- bare Ir(111), F atom (bonded to Ta; 3.1 Å above the adsorbate-free surface's top heavy atom; one of 2 alike) of intact adsorbed TaF5, coverage 0.98 per nm²: r²SCAN on r²SCAN+rVV10 geometries Bader effective charge of fluorine in the ground state -0.64 e, final-state Bader charge of F, including the core-hole charge 0.03 e, adsorbate Bader electron gain in the core-hole state (overstates charge transfer) 0.53
- ZrO2(-111) (monoclinic, clean surface), F atom (bonded to 3 Zr of the surface) of reacted CF2 (split into CF (on O and Zr) and F (on Zr)), coverage 0.75 per nm²: r²SCAN on r²SCAN+rVV10 geometries (remark: other products may be lower) Bader effective charge of fluorine in the ground state -0.78 e, final-state Bader charge of F, including the core-hole charge -0.02 e, adsorbate Bader electron gain in the core-hole state (overstates charge transfer) 0.22
- Ti2CN in I41/amd, F trapped at a vacancy of C, F next to 6 Ti, one N atom moved from its own site to a site of C: r²SCAN QTAIM atomic charge q(F) -0.88 e, F Bader volume 10.1 Å³
- one fluorine atom introduced into the amorphous Ti47N33O20 structure, in one cell, at the most stable site, with nearby atoms Ti 2.07, Ti 2.15, Ti 2.17 Å away: r²SCAN (remark: a most stable site has a host atom moved to another place, and a lower one may have been missed; a learned potential made the glass) atoms-in-molecules (AIM) net charge on the F atom -0.80 e, approximate partial volume of F 6.8 Å³, maximum atomic displacement in the host (occurring for O) 2.41 Å